r2SCAN run on α-Si3N4, interstitial Pd finished: shortest Pd–N bond length, q = +1 = 2.23 Å, shortest Pd–N bond length, q = 0 = 2.31 Å, shortest Pd–Si bond length, q = -2 = 2.35 Å, shortest Pd–Si bond length, q = -4 = 2.34 Å
CCSD(T)//ωB97X-D3(BJ) run on gaseous VI3, name: vanadium triiodide (remark: not checked against measurements) finished: adiabatic electron affinity Eea = 3.29 eV
r²SCAN+rVV10 run on one Mo atom on free-standing monolayer InSe with one Se vacancy in the upper face, where it lands from above (remark: this method missed its lab check) finished: out-of-plane position relative to the sheet center plane = 2.84 Å
rev-vdW-DF2 run on atomic bromine adsorbed as a layer on Al-terminated Al3Ta(110), cell cross-section 1.4 nm^2 (remark: not checked against measurements; the surface itself rearranges; lies above a mixture of thinner and denser layers in rev-vdW-DF2) finished: average formation energy per adsorbate at a coverage of 7.2 nm⁻², relative to gas-phase Br2 = -1.91 eV
r2SCAN run on interstitial N in a stack of amorphous HfO2 sandwiched between Ti3AlC(001) electrodes, 7.2×10¹³ defects/cm² in the electrode's outermost atomic layer at interface 1 (remark: one site in one model; not checked against measurements) finished: E_f at the electrode's EF (N2 molecule reference) = -3.01 eV
RPBE//rev-vdW-DF2 run on splitting of chemisorbed CH3CH2CH into adsorbed CH3CH2C and a hydrogen adatom on Si-terminated C54-type TiSi2(111) (remark: not checked against measurements) finished: reaction energy at infinite separation of the adsorbed species = 0.30 eV
ωB97M(2)//PBE0-D3(BJ) run on gas-phase reaction TaCl3(NMe2)2 → TaCl3(NMe2) + NMe2 (remark: not checked against measurements) finished: bond dissociation enthalpy (BDE) at 298 K = 309.5 kJ/mol
ωB97X-D3(BJ) run on vapor-phase ligand metathesis of Rh(CH2CHCH2)(CO)2 with AlCl3 giving RhCl(CO)2 and Al(CH2CHCH2)Cl2 finished: 298 K reaction entropy at 1 bar = 35.5 J/(mol K), ZPE contribution to the enthalpy of reaction = -2.8 kJ/mol
r²SCAN+rVV10 run on GaN(0001) with a mixed termination of 75% Ga–NH2 and 25% Ga–NH3, after F replaces 1.0 × 10¹⁴ NH2 per cm², 1.05 nm^2 surface supercell (remark: the polar slab has an unscreened field) finished: pre-modification mean Bader charge of surface Ga that becomes bonded to 1 added F = 1.67 e, mean Bader charge of surface Ga bonded to 1 added F, after modification = 1.76 e, average initial length of the Ga–N back bonds left unbroken by the modification, for surface Ga atoms that bond to 1 added F = 1.949 Å, final mean length of surviving Ga–N back bonds at surface Ga coordinated by 1 added F = 1.921 Å
HSE06 on r²SCAN+rVV10 geometries run on polar orthorhombic (Pca21) Hf0.5Zr0.5O2 with Ta on 6.25% of the cation sites and N on 3.12% of the anion sites, stress-free, one quasi-random Hf15Zr15Ta2O62N2 cell, uniform polarization reversal with the polar and spacer layers swapping roles (remark: another path to the same state is lower) finished: theoretical Eg (at the transition state) = 5.17 eV
B2GP-PLYP-D3(BJ)//ωB97X-D3(BJ) run on PtO + Cl⁻ channel of DEA to gaseous PtOCl (remark: not checked against measurements; a ground state's spin is unsure) finished: thermochemical threshold at 0 K = -0.46 eV
RPBE run on RuSi (Pm-3m), Ni on Si's site (remark: not checked against measurements; it's magnetic in only some functionals) finished: formation energy above that of the most favorable Ni site, at the Ru-rich extreme where the formation energy of a native defect falls to zero = 0.00 eV, formation energy above that of the most favorable Ni site, at the Si-rich extreme where the formation energy of a native defect falls to zero = 2.20 eV, E_f − E_f,min for Ni sites at mid-range chemical potentials = 0.96 eV